First-principles data

N at the Σ3 (112)[1-10] symmetric tilt grain boundary (coherent twin) in bcc Mo, interstitial solute, 1.37×10¹⁴ atoms/cm² / PBEsol + Landauer transport (remark: the same calculation in r2SCAN missed its lab check on pure metals' clean boundaries) / impurity-induced excess boundary resistance (resistance × area) 0.055 fΩ m² / RA product 0.697 fΩ m² / mean electron reflectance 46.4 % / Landauer G/A 0.6654 ×10¹⁵ S/m²
C atom in an interstitial site of the asymmetric 70° (10 -6 -4 1)/(8 -6 -2 -9) GB in hcp Ru, site ranked 29 of 94 by stability with a machine-learned interatomic potential (1 = most stable), 0.99 solute atoms/nm² / r²SCAN + Landauer transport (remark: this method missed its lab check on pure metals' clean boundaries) / impurity-induced excess boundary resistance (resistance × area) 0.095 fΩ m² / RA product 0.854 fΩ m² / electron reflection coefficient R (mean), (10 -6 -4 1) side incidence 54.7 % / electron reflection coefficient R (mean), (8 -6 -2 -9) side incidence 60.1 % / Landauer G/A 0.6720 ×10¹⁵ S/m²
aluminum impurity at a Σ13 (320)/[001] symmetric tilt grain boundary in face-centered cubic copper, on Cu sites, solute coverage 4.34 atoms/nm² / PBEsol + Landauer transport (remark: the same calculation in r2SCAN missed its lab check on pure metals' clean boundaries; may not be converged) / impurity-induced excess boundary resistance (resistance × area) 0.048 fΩ m² / RA product 0.163 fΩ m² / mean electron reflectance 16.0 % / Landauer G/A 0.9798 ×10¹⁵ S/m²